formula & system & functional & remark & result \\
\hline
gas-phase reaction AlCl2(OiPr) → AlCl2(OH) + propene & - & ωB97M(2)//PBE0-D3(BJ) & not checked against measurements & Δ‡H at 298 K (one step) 246.8 kJ/mol \\
the gas-phase reaction In(OiPr)3 + H2S → In(OiPr)2(SH) + iPrOH & - & ωB97M-V//PBE0-D3(BJ) & not checked against measurements; the reactants first form a complex; the barrier from the reactants' complex may be much higher & one-step activation enthalpy at 298 K relative to the separated reactants -41.6 kJ/mol; Δ‡G (one step, 298 K, 1 bar, from separated reactants) 4 kJ/mol; Δ‡G (one step, 500 K, 1 bar, from separated reactants) 36 kJ/mol; Δ‡G (one step, 700 K, 1 bar, from separated reactants) 67 kJ/mol \\
gas-phase reaction Al(OEt)3 + H2O → Al(OH)(OEt)2 + EtOH & - & ωB97M(2)//PBE0-D3(BJ) & not checked against measurements; the saddle lies below the separated products; the reactants first form a complex; the barrier from the reactants' complex may be much higher & one-step activation enthalpy at 298 K relative to the separated reactants -60.6 kJ/mol \\
gas-phase reaction WCl5 + Si(CH3)(OSiH3)3 → W(CH3)Cl4 + SiCl(OSiH3)3 & second reactant: a molecular model of a methyl; surface modeled: a low-k organosilicate & ωB97M-V//ωB97X-D3(BJ) & not checked against measurements; strong spin-orbit coupling is left out & enthalpy of activation at 298 K (doublet pathway, from separated reactants) 136.4 kJ/mol \\
gas-phase reaction GeMe3(iPr) → GeHMe3 + propene & - & ωB97M-V//PBE0-D3(BJ) & not checked against measurements & Δ‡H at 298 K (one step) 395.6 kJ/mol; one-step Gibbs energy of the transition state relative to the reactants at 298 K and 1 bar 395 kJ/mol; one-step Gibbs energy of the transition state relative to the reactants at 500 K and 1 bar 395 kJ/mol; one-step Gibbs energy of the transition state relative to the reactants at 700 K and 1 bar 395 kJ/mol \\
gas-phase reaction WF6 + SiH4 → WHF5 + SiH3F & - & CCSD(T)//PBE0-D3(BJ) & not checked against measurements & one-step activation enthalpy at 298 K relative to the separated reactants 117.9 kJ/mol \\
gas-phase reaction Al(OMe)3 + H2S → Al(OMe)2(SH) + MeOH & - & PBE0-D3(BJ) & not checked against measurements; the saddle lies below the separated products; the reactants first form a complex; the barrier from the reactants' complex may be much higher & one-step activation enthalpy at 298 K relative to the separated reactants -34.9 kJ/mol; ΔS_act at 298 K, 1 bar (one step, reactants at infinite separation) -145 J/(mol K) \\
gas-phase silylation reaction MoO2Br2 + SiH2Cl2 → MoO2(SiHCl2)Br + HBr & - & CCSD(T)//ωB97X-D3(BJ) & not checked against measurements; its basis overbinds saddles with such heavy atoms, so the barrier is probably too low & activation enthalpy at 298 K relative to the separated reactants on the singlet surface 162.9 kJ/mol \\
gas-phase reaction Mg(NMe2)2 → MgH(NMe2) + MeN=CH2 & - & ωB97M-V//PBE0-D3(BJ) & not checked against measurements; the saddle lies below the separated products & Δ‡H at 298 K (one step) 121.6 kJ/mol; one-step Gibbs energy of the transition state relative to the reactants at 298 K and 1 bar 120 kJ/mol; one-step Gibbs energy of the transition state relative to the reactants at 500 K and 1 bar 118 kJ/mol; one-step Gibbs energy of the transition state relative to the reactants at 700 K and 1 bar 117 kJ/mol \\
gas-phase reaction PH2Ph → PH + C6H6 & - & r2SCAN-D4//PBE0-D3(BJ) & not checked against measurements; a structure keeps a stray imaginary mode; the products need a change of spin & Δ‡H at 298 K (one step) 220.5 kJ/mol \\
gas-phase reaction Al(N(CH3)2)2(hfac) → Al(CH3NCH2)(hfac) + HN(CH3)2 & hfac: hexafluoroacetylacetonate & optB88-vdW//PBE0-D3(BJ) & the same calculation in ωB97M-V missed its lab check on main-group barriers; the saddle lies below the separated products & one-step enthalpy of activation, 298 K 207.6 kJ/mol \\
the gas-phase abstraction Ru(CH2CHCHCH2)(PhEt) + H → Ru(cyclo[C(CHCH3)CHCHCHCHCH])(CH2CHCHCH2) + H2 & PhEt: ethylbenzene & PW6B95-D3(BJ)//ωB97X-D3(BJ) & the same calculation in ωB97M-V missed its lab check on activation energies & enthalpy of activation at 298 K (doublet pathway, from separated reactants) 9.1 kJ/mol \\